Q: What does r2SCAN meta-GGA give for CaCuSi (P6_3/mmc)?
A: The average volume of calcium atoms by Bader partitioning is 14.1 Å³, the average volume of copper atoms by Bader partitioning is 20.2 Å³ and the average volume of silicon atoms by Bader partitioning is 26.0 Å³.

Q: What does r2SCAN meta-GGA give for YScRu4 (F-43m)?
A: The formation energy from the elements is -0.31 eV atom⁻¹.

Q: What does r2SCAN+rVV10 give for SiSeS (Cmmm)?
A: The me* along c is 0.13 m_e, the effective mass of electrons along the crystallographic a axis is 1.9 m_e and the b-axis electron effective mass is 2.0 m_e.

Q: What does r2SCAN meta-GGA give for SrNi4Ga6 (P-6m2)?
A: The elastic shear modulus is 54.2 GPa, the modulus of elasticity in tension is 140 GPa, the Poisson's ratio is 0.29, the density is 7.41 g/cm^3, the bulk modulus B is 112 GPa and the universal elastic anisotropy (AU) is 0.02.

Task: estimate the r2SCAN meta-GGA result for SrGaO2Cl (C2/m).
Answer: average net Bader charge per Sr atom 1.63 e, average net Bader charge per Ga atom 1.93 e, average net Bader charge per O atom -1.37 e and average net Bader charge per Cl atom -0.83 e

Task: estimate the r2SCAN meta-GGA result for Sr2CaPd4As3 (P-4m2).
Answer: wavelength of the dip in R(λ) 530 nm and reflectance at the dip 36 %

Q: What does r2SCAN meta-GGA give for VMo4Ir5 (P4/mmm)?
A: The vanadium 3d occupation number per atom is 3.9, the normalized first moment of the occupied V 3d projected density of states about EF is -2.05 eV, the molybdenum 4d occupation number per atom is 5.2, the normalized first moment of the occupied Mo 4d projected density of states about EF is -3.05 eV, the iridium 5d occupation number per atom is 7.8 and the normalized first moment of the occupied Ir 5d projected density of states about EF is -3.56 eV.

Task: estimate the r2SCAN meta-GGA result for La2RuCu3 (Cm).
Answer: Fermi-level density of states 0.42 per eV per atom